Simulation summary

At the r2SCAN+rVV10 level, the reaction Ru(EtCp)2 → C14H17Ru* + H* (by C-H scission, on the surface's metal atoms; Ru(EtCp)2 = bis(ethylcyclopentadienyl)ruthenium) at a full inhibitor layer of aniline (bound by aniline → C6H6N* + ½ H2; 4.0 per nm²), less one molecule per cell, on (0001)-oriented Ru with a (2×2) superstructure of hcp-bound O (one O per four surface Ru atoms) (1.76 nm² cell) shows a Bader atomic charge of the Ru atom taking part in the reaction, at the transition state of 0.14 e, a Bader atomic charge of the C atom taking part in the reaction, at the transition state of -0.28 e and a Bader atomic charge of the H atom taking part in the reaction, at the transition state of -0.03 e.